Simulation summary

4H-carborundum, silicon-site vanadium paired with a missing carbon atom, 4H polytype, charge +2, spin 1/2, on the hexagonal site of C and the quasi-cubic site of Si, about Cs symmetry, nucleus: Si with 3 C at 1.84 to 1.86 Å, 2.94 Å from the atom with the most spin by DD-PBE0 on HSE06 geometries (remark: the isotropic part lacks core polarization) => isotropic ²⁹Si hyperfine parameter A_iso 14.2 MHz, silicon-29 dipolar hyperfine coupling constant (A∥ − A_iso)/2 0.85 MHz
diamond cubic Si in Fd-3m, Zn on Si's site next to interstitial Co, charge -1, spin 1, about C3v symmetry, nucleus: Si with 4 Si at 2.35 to 2.36 Å, 4.6 Å from the atom with the most spin, mean of 3 alike by HSE06 hybrid DFT (remark: the isotropic part lacks core polarization) => isotropic ²⁹Si hyperfine parameter A_iso -4.66 MHz, silicon-29 dipolar hyperfine coupling constant (A∥ − A_iso)/2 -0.53 MHz